First-principles data

Within PBEsol, rock-salt BaSe ([110] axis strained uniaxially by -1.5%) is found to have a harmonic mean of the directional hole effective masses of 0.497 m_0, a strain energy of 1.263 meV/atom and a stress along the uniaxial loading direction (positive for tension) of -0.714 GPa. hexagonal Na$_{3}$Sb was studied in PBE+D3(BJ), where its harmonic mean of the directional hole effective masses equals 0.202 m_0. Within r²SCAN, rock-salt CaO (space group Fm-3m) (at 16 GPa) is found to have a harmonic mean of the directional hole effective masses of 0.833 m_0. Within PBE+D3(BJ), BaCO$_{3}$ (space group R3m, No. 160) ([0001] axis strained uniaxially by +1.5%) (remark: doubtful) is found to have a harmonic mean of the directional hole effective masses of 2.553 m_0. Within PBEsol, LuRbS$_{2}$ (space group R$\bar{3}$m, No. 166) is found to have a harmonic mean of the directional hole effective masses of 0.476 m_0, a Hill-averaged shear modulus G$_{H}$ of 30.95 GPa, an isotropic Young's modulus in the Voigt–Reuss–Hill (VRH) scheme of 76.62 GPa, a single-crystal elastic constant C11 of 94.51 GPa and a single-crystal elastic constant C12 of 24.50 GPa. CuAu-ordered Ga$_{0.5}$Al$_{0.5}$As (space group P$\bar{4}$m2, No. 115) was studied in PBEsol, where its harmonic mean of the directional hole effective masses equals 0.161 m_0, its Hill-averaged shear modulus G$_{H}$ equals 41.09 GPa, its isotropic Young's modulus in the Voigt–Reuss–Hill (VRH) scheme equals 103.3 GPa, its Voigt-Reuss-Hill Poisson ratio ν$_{VRH}$ equals 0.257 and its hardness (Vickers, empirical estimate) equals 6.205 GPa. Within PBEsol, AlSb ([111] axis strained uniaxially by +1.5%) is found to have a harmonic mean of the directional hole effective masses of 0.171 m_0, a Hill-averaged shear modulus G$_{H}$ of 29.10 GPa, an isotropic Young's modulus in the Voigt–Reuss–Hill (VRH) scheme of 73.51 GPa, a strain energy of 1.888 meV/atom and a stress along the uniaxial loading direction (positive for tension) of 1.354 GPa. As measured, unstrained AlSb (zincblende, F-43m) has a hole mass of 0.4 m_e (300 K), a shear modulus of 31.1 GPa (isotropic polycrystal average) and a Young's modulus of 79.4 GPa (isotropic polycrystal average). B3 BeSe was studied in r²SCAN, where its harmonic mean of the directional hole effective masses equals 0.369 m_0.